Task: estimate the DFT-HSE06 result for Moᵢ in baddeleyite-type HfO₂ (charge +3, spin 1/2, about C1 symmetry, nucleus: O with 3 Hf at 2.12 to 2.38 Å and 1 Mo at 2.15 Å, 2.15 Å from the atom with the most spin).
Answer: ¹⁷O Fermi contact term -0.54 MHz, ¹⁷O anisotropic hfi parameter (A∥ − a)/2 -3.63 MHz, quadrupolar coupling constant χ of oxygen-17 -3.91 MHz, quadrupolar asymmetry parameter η_Q 0.79, atomic spin population (Voronoi partitioning) 0.022 electrons and net p-electron spin within the atom's projector augmented-wave sphere 0.008 electrons

Task: estimate the PBEsol on HSE06 geometries result for the (Al_Si–Cuᵢ) defect complex in alpha-quartz SiO₂ [P3₂21, #154] (charge +1, spin 1/2, about C1 symmetry, nucleus: O with 1 Si at 1.64 Å, 1 Al at 1.81 Å and 1 Cu at 1.86 Å, 1.86 Å from the atom with the most spin).
Answer: ¹⁷O Fermi contact term -23.2 MHz, ¹⁷O anisotropic hfi parameter (A∥ − a)/2 -18.4 MHz, quadrupolar coupling constant χ of oxygen-17 4.97 MHz and atomic spin population (Voronoi partitioning) 0.107 electrons

Task: estimate the r2SCAN on HSE06 geometries result for C on Al's site next to interstitial O in α-Al2O3 [R-3c] (charge +2, spin 1/2, about C1 symmetry, nucleus: O with 1 O at 1.40 Å and 3 Al at 1.93 to 2.09 Å, 3.22 Å from the atom with the most spin) (remark: in a test radical the isotropic part was over 25% off the all-electron value).
Answer: ¹⁷O Fermi contact term -7.73 MHz and ¹⁷O anisotropic hfi parameter (A∥ − a)/2 -8.50 MHz